DFT results

When monoclinic GeClBr (C2/m) is calculated with DFT-LDA (remark: doubtful: it relaxed to a cell whose proportions differ from the given one's by over 8%), the atomic volume is 25.6 A^3/atom.
When monoclinic Bi₂Sr₂O₇ (C2/m) is calculated with HSE06 hybrid DFT, the effective mass of electrons is 0.51 m_0.
We ran r2SCAN meta-GGA on Hf4ZrTiN4O6 (Cm) (at 4 GPa) and found that its first-shell N bond distance (max.) is 2.200 Å and its change in cell volume is -1.987 %.
When tetragonal Au₄Sc₃ (I4/mmm) is calculated with DFT-LDA, the computed band-gap energy is 0.00 eV.